Calculated properties

SevenNet-0 (machine-learned potential) gives a neutral Co-on-Ir antisite (site 2 of 3) in WIr2Co (space group Amm2) (32-atom cell, from the pure elements) a ΔE$_{f}$ of 0.27 eV.
DFT-PBEsol gives a neutral Te vacancy defect (site 4 of 4) in Sn$_{2}$Pb$_{6}$Se$_{3}$Te$_{5}$ (space group Amm2) (32-atom cell, chemical potentials of the pure elements) a ΔE$_{f}$ of 1.88 eV.
AM05 gives a neutral Cr vacancy defect in Cr$_{2}$Hf (space group Fd-3m) (24-atom simulation cell, Hf-rich chemical potentials) (remark: doubtful: it includes the strain energy of another functional's geometry) a ΔE$_{f}$ of 3.73 eV.
optPBE-vdW predicts that a neutral O vacancy defect in GaCd$_{2}$NaO$_{4}$ (space group I-42m) (40-atom cell, chemical potentials of the pure elements) (remark: doubtful: it includes the strain energy of another functional's geometry) has a ΔE$_{f}$ of 3.16 eV.